Within rVV10, delta-GaSe (uniaxially strained by +1% along [1-100]) is found to have a strain energy E_s of 0.617 meV atom⁻¹ and an axial stress under uniaxial loading (tensile positive) of 0.767 GPa.
GeSi2 in P3m1 (-1.2% uniaxial strain along [0001]) was studied in PET-OMat-S (machine-learned potential), where its strain energy E_s equals 1.499 meV atom⁻¹ and its axial stress under uniaxial loading (tensile positive) equals -1.904 GPa.
Ba4Ge3O10 in I4/mmm (+1.5% uniaxial strain along [110], other dimensions held) was studied in DFT-PBEsol, where its strain energy E_s equals 2.474 meV atom⁻¹ and its axial stress under uniaxial loading (tensile positive) equals 3.981 GPa.
Within MACE-MPA-0 (machine-learned potential), GeSi5 in Imm2 (+3% uniaxial strain along [001], other dimensions held) is found to have a strain energy E_s of 7.260 meV atom⁻¹ and an axial stress under uniaxial loading (tensile positive) of 3.732 GPa.